Calculated properties

Calculations on the initial uptake of bis(ethylcyclopentadienyl)ruthenium after the inhibitor benzotriazole (100 Pa; a full layer wherever it stays) on clean ruthenium (0001) versus OH-terminated amorphous SiO2 (4.1 OH/nm²) (precursor pressure of 10 Pa) with transition-state theory on r²SCAN+rVV10 (no better than guessing on published processes) (remark: this method missed its lab check on sticking probabilities; first steps on ideal surfaces, not a film's selectivity; one patch of a glass that a learned potential made; the slab has a lower form; this approach missed its lab check on selectivity; uptake on Ru(0001) may be too high; uptake on SiO2 is rough) yield a log10(R_Ru(0001)/R_SiO2) for uptake at 250 °C of 22.1 and a log10(R_Ru(0001)/R_SiO2) for uptake at 350 °C of 19.7.